Computed values

FeCo3Ni8 (P-31m) / DFT (r2SCAN) / nearest neighbours (Ni–Ni): 2.46 Å / nearest neighbours (Co–Co): 2.47 Å / nearest neighbours (Fe–Ni): 2.47 Å
Y2Cu2SnSi (P-6m2) / DFT (r2SCAN) / nearest neighbours (Cu–Si): 2.48 Å / nearest neighbours (Cu–Sn): 2.48 Å / nearest neighbours (Y–Cu): 3.07 Å
RuGe₄P₄ (P1) / DFT (r2SCAN) / nearest neighbours (Ge–P): 2.30 Å / nearest neighbours (Ru–P): 2.37 Å
FrHgSbTe₃ (P2₁/m) / r2SCAN+rVV10 / nearest neighbours (Hg–Te): 2.83 Å / nearest neighbours (Sb–Te): 2.84 Å / nearest neighbours (Fr–Te): 3.88 Å
Cu₃V₂F₁₂·12H₂O (P1̄) / r2SCAN+U / nearest neighbours (O–H): 0.97 Å / nearest neighbours (H–F): 1.56 Å / nearest neighbours (V–F): 1.89 Å / nearest neighbours (Cu–O): 1.94 Å
AgGaAl₅ (P4/mmm) / DFT (r2SCAN) / nearest neighbours (Ag–Al): 2.69 Å / nearest neighbours (Ga–Al): 2.79 Å
Ca3Rh2P3 (Cmcm) / DFT (r2SCAN) / nearest neighbours (Rh–P): 2.33 Å / nearest neighbours (Ca–P): 2.82 Å
SrHfS₃ (P2₁/m) / DFT (r2SCAN) / nearest neighbours (Hf–S): 2.35 Å / nearest neighbours (Sr–S): 2.91 Å
Cs₂ZrI₅Br (I4mm) / r2SCAN+rVV10 / nearest neighbours (Zr–Br): 2.61 Å / nearest neighbours (Zr–I): 2.87 Å / nearest neighbours (Cs–I): 4.05 Å
Sr₂Au₅Ge₃ (Ibam) / DFT (r2SCAN) / nearest neighbours (Au–Ge): 2.51 Å / nearest neighbours (Sr–Au): 3.34 Å
Ag3SiTe4 (I-42m) / r2SCAN+rVV10 / nearest neighbours (Si–Te): 2.53 Å / nearest neighbours (Ag–Te): 2.74 Å
K₂SnTa₆Br₁₈ (R3̄) / r2SCAN+rVV10 / nearest neighbours (Ta–Br): 2.60 Å / nearest neighbours (Sn–Br): 2.98 Å / nearest neighbours (K–Br): 3.45 Å
YAu₈Zn₂ (C2/m) / DFT (r2SCAN) / nearest neighbours (Au–Zn): 2.68 Å / nearest neighbours (Y–Au): 2.92 Å
Tl₂PbUBr₈ (P1̄) / r2SCAN+U / nearest neighbours (U–Br): 2.74 Å / nearest neighbours (Pb–Br): 2.95 Å / nearest neighbours (Tl–Br): 3.12 Å
Sr2Pd4BiAs3 (P-4m2) / DFT (r2SCAN) / nearest neighbours (Pd–As): 2.46 Å / nearest neighbours (Pd–Bi): 2.73 Å / nearest neighbours (Sr–Pd): 3.34 Å
Ba₃ZnAl₄ (Pmmn) / DFT (r2SCAN) / nearest neighbours (Zn–Al): 2.63 Å / nearest neighbours (Ba–Zn): 3.25 Å
Nb₆OsPt (Pm3̄) / DFT (r2SCAN) / nearest neighbours (Nb–Nb): 2.55 Å / nearest neighbours (Nb–Os): 2.88 Å / nearest neighbours (Nb–Pt): 2.89 Å
Y₂Cu₂Al (Immm) / DFT (r2SCAN) / nearest neighbours (Cu–Cu): 2.56 Å / nearest neighbours (Cu–Al): 2.57 Å / nearest neighbours (Y–Cu): 2.98 Å
CsGdZnS₃ (Cmcm) / r2SCAN+rVV10 / nearest neighbours (Zn–S): 2.30 Å / nearest neighbours (Gd–S): 2.76 Å / nearest neighbours (Cs–S): 3.51 Å
C₁₄H₁₀CoN₈O₂ (C2/m) / r2SCAN+rVV10 / nearest neighbours (C–H): 1.08 Å / nearest neighbours (C–N): 1.17 Å / nearest neighbours (O–N): 1.31 Å / nearest neighbours (Co–N): 2.07 Å
Ca₃Ag₃Zn₂ (Cmcm) / DFT (r2SCAN) / nearest neighbours (Ag–Zn): 2.61 Å / nearest neighbours (Ca–Zn): 3.15 Å / nearest neighbours (Ca–Ag): 3.16 Å
Zr₂AlN (R3̄m) / DFT (r2SCAN) / nearest neighbours (Zr–N): 2.27 Å / nearest neighbours (Zr–Al): 2.99 Å
LaUMoO₆ (P3̄1c) / r2SCAN+U / nearest neighbours (U–O): 2.09 Å / nearest neighbours (Mo–O): 2.12 Å / nearest neighbours (La–O): 2.45 Å
Sc5Sn3 (P63/mcm) / DFT (r2SCAN) / nearest neighbours (Sc–Sn): 2.89 Å